Computed values

When Cs4Na3CaSbTe3 (space group P21/m) is calculated with r²SCAN+rVV10, the E_form is -1.19 eV/atom.
We ran HSE06 on BaSrTi2O6 (space group C2/c) and found that its E_form is -3.21 eV/atom.
We ran r²SCAN+rVV10 on La4Rh2Au (space group I-42d) and found that its E_form is -0.72 eV/atom.
When Sr7Pt7GaAlF48 (space group P1) is calculated with r²SCAN0, the E_form is -2.76 eV/atom.
When Zr3N2S2 (space group R-3m) is calculated with r²SCAN+D4, the E_form is -1.83 eV/atom.
When La2In5Te2 (space group I4/mmm) is calculated with r²SCAN+rVV10, the E_form is -0.85 eV/atom.
We ran r²SCAN on TiOs3Si2 (space group P-3m1) and found that its E_form is -0.58 eV/atom.
We ran r²SCAN+rVV10 on Cd2SeS (space group I41/amd) and found that its E_form is -0.70 eV/atom.
In experiments on NaOH (rhombic, Cmcm), the formation enthalpy is -425 kJ/mol (298 K). We ran r²SCAN+rVV10 on NaOH (space group P4/nmm) and found that its E_form is -1.44 eV/atom.
We ran r²SCAN on Cu3TiO4 (space group C2/m) and found that its E_form is -1.60 eV/atom.
We ran r²SCAN+rVV10 on TlCd3TiTa3O14 (space group R-3m) and found that its E_form is -2.46 eV/atom.
We ran r²SCAN on Ba7Ta8O24 (space group I4/mmm) and found that its E_form is -3.18 eV/atom.
When Tl3W2O8 (space group R-3m) is calculated with r²SCAN, the E_form is -1.72 eV/atom.
We ran r²SCAN on Sc4C2SbH2 (space group P63/mmc) and found that its E_form is -0.81 eV/atom.
When Pt19Ag6Au5B4 (space group P31m) is calculated with r²SCAN, the E_form is -0.13 eV/atom.
When Ta3V10S24 (space group Cm) is calculated with r²SCAN, the E_form is -1.14 eV/atom.